At the RPBE ΔSCF on r2SCAN+rVV10 geometries level, an N atom (in NH2; bonded to 2 H, and to 2 Al of the surface) of the adsorbed product of the step NH3 → NH2* + H* (NH3 dissociates at a bond to H) on pristine aluminum (111) substrate (adsorbate coverage of 0.91 per nm²) (remark: its lab check passed, but had no case like this; the product may have lower forms) shows a N 1s binding energy (referenced to the Fermi level, calibrated to one measured line) of 398.53 eV.

At the DFT (r2SCAN) level, an O atom (bonded to 1 In, 1 Ga and 2 Zn; 3.81 Å from the defect) at interstitial H (charge +1; as a hydroxyl; nearest metals Ga at 2.4 Å, Ga at 2.5 Å, Ga at 2.5 Å, Zn at 2.6 Å and In at 3.1 Å) in amorphous mixed oxide of indium, gallium and zinc in the atomic proportions 1:3:2 (remark: not checked against measurements; a learned potential made the glass; without the cell's charged background, about 0.2 eV higher per unit of positive charge; with the core hole its sign may differ) shows an initial-state O 1s core-level binding energy shift relative to the O average in the defect-free film of 0.23 eV and an initial-state O 1s core-level shift (CLS) from the same atom's binding energy in the pristine structure of 0.30 eV.

According to BEEF-vdW on rescaled rev-vdW-DF2 geometries, outward diffusion of P at the Co/Si-terminated CoSi2(110) surface (1.2 P atoms/nm², from its most stable site 2.15 to 4.3 Å deep to that up to 2.15 Å deep) (remark: not checked against measurements; the saddle leads to a state with a displaced host atom; not the effective barrier, as the route passes a lower minimum that would trap the atom) has a transition-state energy relative to the initial state, excluding zero-point energy of 0.18 eV.

According to r2SCAN+rVV10, a gain peak (mostly the scissor of NH2 bonded to Si; the higher in wavenumber of 2 such) in the infrared difference spectrum (after less before, reacting groups only, field normal to the surface, 20 cm-1 line width) of the step N-H* + HfBr4 → N-HfBr3* + HBr on β-Si3N4(0001) with NH2 and NH coverages of 6.0 and 6.0 nm⁻² (cell covering 1.5 square nanometres) (remark: such values missed their lab check in r2SCAN+rVV10; the product may have lower forms) has a harmonic normal-mode frequency of 1579 1/cm.